{"formula": "trigonal CoAs2O6", "sg": "P-31m", "case": "(10-12) surface, top layer O, then As, from the bulk band edges", "xc": "r²SCAN+U", "ionization potential [eV]": 8.03}
{"formula": "trigonal SrCa2O3", "sg": "P-3m1", "case": "Ca vacancy", "xc": "r²SCAN with HSE06 band edges", "zero phonon line (electron capture at charge -1) [eV]": 3.56, "relaxation energy (electron capture at charge -1) [eV]": 0.98, "mean phonon energy (electron capture at charge -1) [meV]": 48, "lower bound on the Huang Rhys factor (electron capture at charge -1)": 20.4, "classical barrier to nonradiative capture (electron capture at charge -1) [eV]": 1.70, "emission peak if radiative (electron capture at charge -1) [eV]": 2.58}
{"formula": "orthorhombic BaSi6N8", "sg": "Imm2", "case": "P atom occupying a N lattice site, 4c lattice site at (0.22, 0, 0.54) in reduced coordinates", "xc": "r²SCAN with HSE06 band edges", "remark": "further charges may be stable", "emission width at 300 K (electron capture at charge +1) [eV]": 0.54}
{"formula": "monoclinic Cu2Al2SeS3", "sg": "C2", "case": "(001) surface, top layer S, then Al, from the bulk band edges", "xc": "DFT-HSE06", "ionization potential [eV]": 6.41}